Computed values

Q: What does PBEsol on r2SCAN geometries give for an interstitial Na in p-OSG (SiCOH), CH3/Si = 2/3 (charge q = +1, EF − E_VBM = Eg/2, mean of the per-cell minimum-energy sites) (remark: not checked against measurements; the glass is a bond-switching model)?
A: The solution energy relative to bulk Na is -1.17 eV and the solution energy relative to a free Na atom is -2.32 eV.

Q: What does r2SCAN on r2SCAN+rVV10 geometries give for one HCl molecule in organosilicate glass (SiCOH) with two methyl groups to three Si (modelled as Si27C18O45H54) (at one cell's lowest site, centred 2.73 Å from the nearest atom of the undisturbed glass, closest contact H to O 1.92 Å) (remark: not checked against measurements; the glass is a bond-switching model)?
A: The E(host + dissolved gas) − E(host) − E(free gas) is -0.30 eV.

Task: estimate the r2SCAN+rVV10 on rescaled r2SCAN geometries result for oxygen in an interstitial position (Oᵢ) in WC (tungsten carbide) (P6̄m2) (energetically preferred site, O with 3 W and 6 C neighbors, H₂O as the O source, H₂ released) (remark: not checked against measurements).
Answer: energy of solution ΔE_sol (ZPE not included) 4.41 eV and E_sol incl. r2SCAN ZPE 4.24 eV

Q: What does optB86b-vdW on r2SCAN geometries give for Cu on Ti's site in Ti2N (P42/mnm) (remark: not checked against measurements)?
A: The dissolution energy of Cu with elemental bulk Cu and Ti as reference states is 3.22 eV.